First-principles data

[DFT-PBEsol] Na2LaBiTe4 (P2/m), neutral Na vacancy (site 2 of 2), 32-atom cell, from the pure elements: defect formation energy = 2.84 eV
[r2SCAN+rVV10] SnSbAs₂ (R3m, rhombohedral), Al(Sn), 1 out of 7: near-Fermi-level density of states (DOS, window half-width ≈ 0.4 eV) = 0.362 states/eV per atom
[DFT-HSE06] KNaZn₃O₄ (Cm, monoclinic), neutral Na(Zn) (site 2 of 3), cell size N_atoms = 27: calculated widest gap in the density of states around EF = 2.452 eV, calculated electronic gap between occupied and empty levels = 0.505 eV, net μ_spin per cell = 1 μ_B, highest spin moment of any atom = 0.587 μ_B
[DFT (LDA)] Na₂CdSnCl₆ (R3, rhombohedral), S(Cl) (site 1 of 2), 1 out of 24: net μ_spin per cell = 1 μ_B, highest spin moment of any atom = 0.263 μ_B
[GAM] Hf₄CoZn (P4/mmm, tetragonal): near-Fermi-level density of states (DOS, window half-width ≈ 0.4 eV) = 0.748 states/eV per atom, spin polarization near the Fermi level = -3.30 %, highest spin moment of any atom = 1.125 μ_B
[DFT-HSE06] Cu3Au-type MnPd₃(1 1 1) slab, 6.7 Å thick film: net magnetic moment μ = 1.29 Bohr magnetons per atom
[DFT-HSE06] Cd2SnSe4 (I-4), Ti substituting for Sn, 1 in 5: calculated widest gap in the density of states around EF = 1.974 eV, calculated electronic gap between occupied and empty levels = 1.974 eV
[MS-PBEl] HCrO₂ (Cc, monoclinic), neutral Oᵢ, cell size N_atoms = 32: net μ_spin per cell = 0.001 μ_B, highest spin moment of any atom = 2.842 μ_B
[HISS] YClBr₂ (C2/m, monoclinic), 2D sheet, layer count 2: calculated smallest valence-to-conduction band gap at the same k-point = 5.904 eV
[rev-vdW-DF2] ordered ScHf₁.₅Zr₁.₅N₄ (Fmmm, orthorhombic) (remark: doubtful: it includes the strain energy of another functional's geometry): ΔEf = -2.05 eV/atom
[WC] TiAl₈ (I4/mmm, tetragonal): near-Fermi-level density of states (DOS, window half-width ≈ 0.2 eV) = 0.567 states/eV per atom
[N12] Sc9Ga3O2 (P-3m1), Zn substituting for Ga (site 2 of 2), 1 in 6 (remark: doubtful: it includes the strain energy of another functional's geometry): ΔE_sub = 0.91 eV
[DFT-r2SCAN] HfTiCu (I4mm, tetragonal): ΔEf = -0.12 eV/atom
[MACE-MPA-0 (machine-learned potential)] ordered PdPtSi₀.₅Ge₀.₅ (Imma, orthorhombic): ΔEf = -0.54 eV/atom
[HSEsol] ZrPtZnIn, (110)-cut slab, ~9 Å thick, outermost In replaced by Cd (remark: doubtful: this k-mesh is coarse for a metal): vacuum work function = 4.46 eV
[DFT-PBEsol] Ti2TaMn (P4/mmm), (110) surface, 16.8 Å film: calculated bandgap = 0.00 eV